| Formula | Case | Method | Result |
|---|---|---|---|
| gaseous SiCl2(NCMe) | name: (acetonitrile)dichlorosilicon | ωB97M-V//ωB97X-D3(BJ) | Si 3p share of the extra electron's orbital in the fragmented anion 84 %; Cl 3p share of the extra electron's orbital in the fragmented anion 13 %; root-mean-square radius of the extra electron's orbital in the fragmented anion 2.0 Å |
| gaseous SiF(NH3) | name: amminefluorosilicon | ωB97M-V//ωB97X-D3(BJ) | Si 3p share of the extra electron's orbital in the fragmented anion 93 %; F 2p share of the extra electron's orbital in the fragmented anion 5 %; root-mean-square radius of the extra electron's orbital in the fragmented anion 2.0 Å |